{"formula": "Cd2Fe9Zn", "sg": "Cmmm", "xc": "r2SCAN", "remark": "doubtful: it includes the strain energy of another functional's geometry", "mixing enthalpy with respect to P4/mmm Fe3Zn and P4/mmm Fe3Cd [meV/atom]": 146.1}